Calculated properties

At the mBEEF level, PtMo2Se2Te4 (space group P-6m2) (remark: doubtful: it includes the strain energy of another functional's geometry) shows a formation energy of -0.14 eV per atom. According to r²SCAN, Sc5PdGa4 (space group P4/mmm) has a formation energy of -0.72 eV per atom. According to PET-OMat-S (machine-learned potential), AgCrTe2 (space group R-3m) has a formation energy of -0.13 eV per atom. At the r²SCAN level, Pt9AuSn2 (space group P4/mmm) shows a formation energy of -0.23 eV per atom. At the MACE-MPA-0 (machine-learned potential) level, Pt2Ti3Al5 (space group P4/mmm) shows a formation energy of -0.64 eV per atom. According to RPA@r²SCAN, Hf2NbC2N (space group Imm2) has a formation energy of -1.18 eV per atom. At the HSE level, ScIr2Hf (space group Fm-3m) shows a formation energy of -1.16 eV per atom. According to r²SCAN, Fe2P2O7 (space group P2_1/c) has a formation energy of -2.11 eV per atom. At the optPBE-vdW level, Mn2Co3Ga (space group Cmmm) (remark: doubtful: it includes the strain energy of another functional's geometry) shows a formation energy of -0.12 eV per atom. At the MACE-MPA-0 (machine-learned potential) level, MgCdZn2O4 (space group R3m) shows a formation energy of -1.73 eV per atom. According to r²SCAN+rVV10, CoPtPd2Si5 (space group P3m1) has a formation energy of -0.26 eV per atom. At the PET-MAD-S 1.6 (machine-learned potential) level, NaZnBi (space group P4/nmm) shows a formation energy of -0.29 eV per atom. According to vdW-DF2, MnRh2S4 (space group Fd-3m) has a formation energy of -0.67 eV per atom. At the r²SCAN level, Mg4CoSTe4 (space group I-4) shows a formation energy of -0.94 eV per atom. At the vdW-DF-cx level, Co4STe3 (space group P4mm) (remark: doubtful: it includes the strain energy of another functional's geometry) shows a formation energy of -0.08 eV per atom. According to AM05, TiZr2C2 (space group Immm) (remark: doubtful: it includes the strain energy of another functional's geometry) has a formation energy of -0.70 eV per atom. According to GGA-PBEsol, TaCoNiGa (space group P-42m) has a formation energy of -0.36 eV per atom. At the PET-OMat-S (machine-learned potential) level, MnFeCoNi5 (space group P4/mmm) shows a formation energy of -0.09 eV per atom. According to PET-OMat-S (machine-learned potential), Ni2CuSb (space group P4/mmm) has a formation energy of -0.05 eV per atom. According to GGA-PBEsol, Ti5C6 (space group Cmmm) has a formation energy of -0.26 eV per atom. According to vdW-DF-cx, Lu2NiZnO6 (space group C2/m) has a formation energy of -2.55 eV per atom. At the GGA-PBEsol level, Pt7AuSn (space group Imm2) shows a formation energy of -0.13 eV per atom. When GaS (P63/mmc) is measured, the formation enthalpy is -50 kcal/mol (298 K). At the LDA level, GaS (space group Pnnm) (starting from the P21/c structure) (remark: doubtful: it includes the strain energy of another functional's geometry) shows a formation energy of -0.67 eV per atom. According to LDA, PbCd2Se3 (space group C2/c) (remark: doubtful: it includes the strain energy of another functional's geometry) has a formation energy of -0.47 eV per atom. According to GGA-PBEsol, Mg3Hg5S7Se (space group P3m1) has a formation energy of -0.63 eV per atom. At the SevenNet-l3i5 (machine-learned potential) level, LiRuS3 (space group R-3) shows a formation energy of -0.47 eV per atom. At the MACE-MPA-0 (machine-learned potential) level, LuCuO3 (space group Pbcm) shows a formation energy of -2.25 eV per atom. At the SevenNet-l3i5 (machine-learned potential) level, SrGa6 (space group Pm-3m) shows a formation energy of 0.15 eV per atom. According to vdW-DF-C09, Pt4AuCu5 (space group P4/mmm) (remark: doubtful: it includes the strain energy of another functional's geometry) has a formation energy of -0.10 eV per atom. At the MACE-MPA-0 (machine-learned potential) level, Ru3AgCu2 (space group P3m1) shows a formation energy of 0.27 eV per atom. At the LDA level, Sr2RuPbO6 (space group P4/mmm) (remark: doubtful: it includes the strain energy of another functional's geometry) shows a formation energy of -1.94 eV per atom. At the GAM level, Ba4AgAu2Bi (space group R3m) (R3m ordering, 25% unlike pairs) (remark: doubtful: it includes the strain energy of another functional's geometry) shows a formation energy of -0.42 eV per atom.